Crystal, System, Functional, Remark, Result
amorphous oxide of In and Ga in the atomic ratio 1:5, "O atom (of a hydroxyl; neighbours Ga at 1.98 Å (which has 5 O), In at 2.11 Å (4 O); H at 0.984 Å; 0.98 Å from the defect) at interstitial H (charge -1; as a hydroxyl; nearest metals Ga at 2.4 Å, In at 2.6 Å, Ga at 2.6 Å, Ga at 2.9 Å and In at 3.2 Å)", r2SCAN ΔSCF, "a learned potential made the glass; metals trap two of the electrons, and in HSE06 such forms are almost never as stable as charge +1; includes a lasting rearrangement of the glass; without the cell's charged background, about 0.2 eV higher per unit of positive charge", O 1s core-level binding energy shift relative to the O average in the defect-free film 0.16 eV
HfO2/SiO2 on Si(110), O atom (bonded to 2 Si at 1.62 to 1.65 Å with an angle of 140°; 4.4 Å from the defect's centre; 0.6 Å into the amorphous SiO2 from the Si/SiO2 interface at the channel's lower face) at interstitial H (charge -1; 0.6 Å into the amorphous SiO2 from the SiO2/HfO2 interface nearest the channel's lower face) in a stack, r2SCAN ΔSCF on HSE06 geometries, atoms' shifts narrowly missed their lab check; one small model of the interface, O 1s binding energy shift with respect to the same atom without the defect -0.16 eV
bare monoclinic ZrO2(001), "O atom (in C5H7O2; bonded to C, and to 2 Zr of the surface) of reacted acetylacetone (enol) (split into C5H7O2 (on Zr) and H (on O)), coverage 0.93 per nm²", HSE06 ΔSCF on r2SCAN+rVV10 geometries, "not checked against measurements; the surface is metastable, as it has a lower form; other products may be lower", O 1s binding energy shift relative to O bonded to C in gas-phase acetylacetone 0.75 eV
SiO2 on Si(110), O atom (bonded to 2 Si at 1.64 to 1.67 Å with an angle of 141°; 2.6 Å from the defect's centre; 0.4 Å into the Si from the interface) at a Si vacancy (charge -1; spin moment 1 μB; 2.9 Å into the Si from the interface) in a stack, HSE06 ΔSCF, atoms' shifts narrowly missed their lab check; one small model of the interface; the mean of any spin-split line; includes this model's interface dipole, "O 1s core-electron binding energy shift (ΔCEBE), zeroed at the interior average of the amorphous SiO2 film without the defect -1.37 eV"